Computed values

When the (10-10) surface of CaBi (P63/mmc) (4.2 Å film) is calculated with DFT (PBEsol) (remark: doubtful), the density of states within about 0.2 eV of the Fermi level is 0.387 states/eV per atom.

When CaLa2RhS5O (P1) is calculated with r2SCAN meta-GGA (remark: doubtful: the cell and its end members may not have kept one structure), the energy of mixing from CaLa2RhO6 and CaLa2RhS6 in the R-3 structure is -44.76 meV/atom.

When a substitutional Ir impurity at the Co site (site 3 of 3) in trigonal Fe6Co5Pd (P-3m1, no. 164) (on 1 of 15 sublattice sites) is calculated with DFT (PBEsol), the lattice constant a is 4.021 Å, the lattice constant c is 9.918 Å, the mean distance from the doped site to its 8 nearest neighbours is 2.511 Å and the change in volume per atom is 1.113 %.

We ran MACE-MPA-0 (machine-learned potential) on a neutral C vacancy in YAlCO (P63mc) (32-atom cell, from the pure elements) and found that its formation energy is 1.69 eV.